When the Si-site vacancy in the interface region of SiO2 on a 4H-SiC(11-20) substrate (at a depth of 6.8 Å in the 4H-SiC from interface 1, site bound to 4 C) is calculated with TASK (remark: one site in one model; shallow levels aren't counted; the defect moves or rebonds away from this site), the stable charge state in the p-type limit (E_F at the top of the 4H-SiC valence band) is 2 e and the q(E_F = E_C), 4H-SiC is -3 e.